DFT results

amorphous In-Zn-O with In:Zn = 1:1, Zn atom (bonded to 4 O at 1.91 to 2.02 Å), quenched, defect-free, sample ID 3
functional: r²SCAN with semicore states
remark: such values missed their lab check; a learned potential made the glass
C_Q(⁶⁷Zn): 10.6 MHz

amorphous Ga-Zn oxide (Ga:Zn = 1:2), Zn atom (bonded to 4 O; 2.57 Å from the defect) at interstitial H (charge -1; as H on metal; nearest metals Zn at 1.6 Å, Zn at 1.6 Å, Zn at 2.6 Å, Zn at 2.8 Å and Zn at 3.5 Å)
functional: HSE06 on r²SCAN geometries
remark: such values missed their lab check; a learned potential made the glass; usually not the lowest form at this charge; includes a lasting rearrangement of the glass
C_Q(⁶⁷Zn): 23.3 MHz